According to HSE06, a substitutional C impurity at the O site paired with a substitutional La impurity at the Zr site (C_O–La_Zr) in m-zirconium oxide (charge 0, spin 1/2, on the O site with 4 Zr at a mean 2.21 Å, about C1 symmetry, nucleus: Zr with 6 O at 2.03 to 2.22 Å and 1 C at 2.54 Å, 2.54 Å from the atom with the most spin) has a quadrupolar coupling constant of ⁹¹Zr of -33.0 MHz, an EFG asymmetry (Vxx − Vyy)/Vzz of 0.78, a spin density integrated over the atom's Voronoi cell of 0.061 electrons, an atomic s spin population ρs (PAW sphere) of 0.010 electrons, a spin-up minus spin-down p occupation in the atom's PAW sphere of 0.007 electrons and an atomic d spin population ρd (PAW sphere) of 0.025 electrons.
At the HSE06 level, a substitutional Ti impurity at the Hf site paired with a substitutional Y impurity at the Hf site (Ti_Hf–Y_Hf) in hafnium zirconate (space group No. 7) (polar orthorhombic phase, Hf and Zr in alternate (001) planes, charge 0, spin 1/2, about C1 symmetry, nucleus: Zr with 7 O at 2.03 to 2.29 Å, 2.27 Å from the atom with the most spin) (remark: not checked against measurements; a lower, rearranged state exists) shows a quadrupolar coupling constant of ⁹¹Zr of -35.7 MHz and an EFG asymmetry (Vxx − Vyy)/Vzz of 0.46.
According to DD-PBE0 on HSE06 geometries, a substitutional Al impurity at the Si site paired with an O-site vacancy (Al_Si–V_O) in zircon (ZrSiO4) (charge 0, spin 1/2, about Cs symmetry, nucleus: Zr with 8 O at 2.12 to 2.28 Å, 3.63 Å from the atom with the most spin) has a quadrupolar coupling constant of ⁹¹Zr of -25.5 MHz and a spin density integrated over the atom's Voronoi cell of 0.007 electrons.
At the HSE06 level, a substitutional Zn impurity at the Al site paired with a substitutional Zr impurity at the Al site (Zn_Al–Zr_Al) in w-aluminium nitride (charge +1, spin 1/2, about Cs symmetry, nucleus: Zr with 5 N at 2.03 to 2.93 Å, part of the defect, 4.98 Å from the atom with the most spin) shows a quadrupolar coupling constant of ⁹¹Zr of -15.1 MHz, an EFG asymmetry (Vxx − Vyy)/Vzz of 0.48, a spin density integrated over the atom's Voronoi cell of 0.004 electrons, an atomic s spin population ρs (PAW sphere) of 0.001 electrons, a spin-up minus spin-down p occupation in the atom's PAW sphere of 0.001 electrons and an atomic d spin population ρd (PAW sphere) of 0.002 electrons.